Within MACE-MPA-0 (machine-learned potential), Ba₅Bi₂OTe (space group No. 123) is found to have a B0 of 30 GPa.